compound, case, method, remark, H–O separation at the saddle point for the bond that forms [angstrom], Ru–H separation at the saddle point for the bond that forms [angstrom], interatomic H–H distance at the TS for a bond that breaks [angstrom], lower bound on the imaginary frequency along the reaction coordinate at the transition state [cm⁻¹]
"amorphous SiO2 with 4.1 OH per nm², carrying the product of O-H* + Ru(EtCp)(dmpd) → O-Ru(EtCp)* + Hdmpd", "reaction Ru(EtCp)* + H2 → RuH(EtCp)* + H* (with that H on an atom that held the fragment), 1.45 nm² cell", r2SCAN+rVV10, one patch of a glass that a learned potential made; the precursor's own reaction is doubtful; the reference surface isn't in its lowest form; the reference surface relaxed to a lower form; the slab has a lower form, 1.18, 1.73, 1.13, 702